| Crystal | System | Theory | Remark | Bader charge of the reacting Hf at the TS [e] | Bader charge of the reacting F at the TS [e] | Bader charge of the reacting H at the TS [e] | Bader charge of the reacting Cl at the TS [e] |
|---|---|---|---|---|---|---|---|
| amorphous HfO2 with 6.7 F/nm² | ligand transfer F* + HCl → Cl* + HF, which hands Cl to a top Hf atom (originally bonded to 5 F and 1 O), 1.19 nm² surface cell | r2SCAN+rVV10 | one patch of a glass that a learned potential made; the surface is metastable, as it has a lower form | 2.81 | -0.72 | 0.51 | -0.51 |